We ran r²SCAN on Pb5SeTe4 (C2/m, #12) (remark: doubtful) and found that its hole mass (harmonic mean over directions) is 0.135 m_e.

We ran PBEsol on V4Cr (R-3m, #166) (under +1.5% shear between [11-20] and [0001]) and found that its density of states within about 0.2 eV of the Fermi level is 1.368 states/eV per atom, its energy relative to the unstrained cell is 0.754 meV/atom and its shear stress is 1.195 GPa.

When Ti4Bi2Sb5As (Amm2, #38) is calculated with PET-OMat-S (machine-learned potential), the lowest optical phonon at the zone centre (negative if imaginary) is 63.34 cm⁻¹.

We ran PBEsol on ZnPb3Sn2Te6 (C2/m, #12) and found that its volume is 30.8 Å³ per atom.

When Ba6Sr2CaZn3 (Cmm2, #35) is calculated with HSE06, the bulk modulus is 13 GPa.

When YRuSi (P4/nmm, #129) is calculated with r²SCAN, the volume is 19.2 Å³ per atom.

We ran r²SCAN+SOC on MgHf2B6 (P6/mmm, #191) and found that its density of states within about 0.2 eV of the Fermi level is 0.154 states/eV per atom.

When HfZrS3Te (P3m1, #156) is calculated with optB86b-vdW, the volume is 24.0 Å³ per atom.

We ran r²SCAN+D3(BJ) on LaSc2H3At6 (Cm, #8) and found that its density is 7.465 g/cm³, its mean distance to the nearest neighbour is 2.634 Å, its lattice constant a is 6.954 Å, its lattice constant b is 12.05 Å, its lattice constant c is 8.251 Å and its β of the conventional cell is 106.3 °.

We ran r²SCAN on LaZnAl (Imma, #74) and found that its formation energy is -0.46 eV per atom.

When Zr2CSb (R-3m, #166) is calculated with MS1, the calculated band gap is 0.00 eV.

When NbNiGe (P63mc, #186) (using the ZrNiGe cell parameters) is calculated with r²SCAN, the mean distance to the nearest neighbour is 2.492 Å and the mean distance from the Nb site to its 14 nearest neighbours is 2.964 Å.

We ran HSE06 on InPd5As (P4/mmm, #123) and found that its formation energy is -0.70 eV per atom.

We ran PBEsol on BaPd2P4 (I4/mmm, #139) (using the BaNi2P4 cell parameters) and found that its resistivity at 300 K is 31.5 μΩ cm.

When Ga3P2As (Pmn21, #31) is calculated with SOGGA11-X, the calculated band gap is 3.79 eV.

When CaGeF6 (R-3m, #166) is calculated with SevenNet-0 (machine-learned potential), the lowest optical phonon at the zone centre (negative if imaginary) is -88.06 cm⁻¹.

When Ba2AgP (R-3m, #166) is calculated with r²SCAN, the formation energy is -0.78 eV per atom.

We ran r²SCAN on CaYPS (R3m, #160) and found that its volume is 23.4 Å³ per atom.

We ran HSE06 on TaTi4VC3 (P3m1, #156) and found that its net magnetic moment is 0.25 μB per atom.

We ran PBEsol on fergusonite LuNbO4 (under uniaxial strain of +0.8% in the [100] direction) and found that its lowest optical phonon at the zone centre (negative if imaginary) is 109.9 cm⁻¹, its mean electronic relative permittivity is 5.065 and its long-wavelength refractive index (mean over directions) is 2.251.

We ran PBEsol on Mg2HgPb (Fm-3m, #225) and found that its formation energy is -0.19 eV per atom.

We ran PBEsol+SOC on Pb2Fe2OS2F2 (I4/mmm) and found that its density of states within about 0.2 eV of the Fermi level is 0.452 states/eV per atom, its largest spin moment on one atom is 3.329 μB and its largest orbital moment on one atom, in size is 0.052 μB.

When Cu3S2 (R32, #155) is calculated with MACE-MPA-0 (machine-learned potential), the formation energy is -0.15 eV per atom.

When GeSiO4 (Cmmm) (-2% biaxial strain in the (001) plane) is calculated with r²SCAN, the volume is 8.3 Å³ per atom.